Calculated properties

r2SCAN with HSE06 band edges gives an antimony-for-titanium substitution (Sb(Ti)) in rutile (TiO₂) (μ_i = μ_i(pure element) for every species) (remark: not checked against measurements) a formation energy with Fermi level in mid gap of 4.74 eV and a most stable charge with Fermi level in mid gap of 1 e. RPBE predicts that Ru_1 on Au(111) (remark: the same calculation in r2SCAN+rVV10 missed its lab check on barriers) has a hopping diffusion barrier in the easiest direction of 0.073 eV. LAK on r2SCAN geometries predicts that a Ga atom (bonded to 4 O; 3.52 Å from the defect) at an O vacancy holding one H (charge -1; as H on metal; the missing O was bonded to 1 In, 1 Ga and 2 Zn; nearest metals Zn at 1.7 Å, Zn at 1.8 Å, Ga at 1.8 Å, In at 2.6 Å and Zn at 3.3 Å) in amorphous InGaZnO4 (cooled at 270 K/ps) (remark: such values missed their lab check; a learned potential made the glass; it may ionize in a larger cell; metals trap two of the electrons, and in HSE06 such forms are almost never as stable as charge +1) has a quadrupole coupling C_Q of ⁷¹Ga of 14.0 MHz. RPBE//rev-vdW-DF2 predicts that the reaction Ti(CH3CH(CH2)CH3)Br3* → Ti(CH3C(CH2)CH3)Br3* + H* on Al-terminated γ-TiAl(110) (remark: further bonds break past the saddle) has an activation barrier from the adsorbed reactant of 0.84 eV.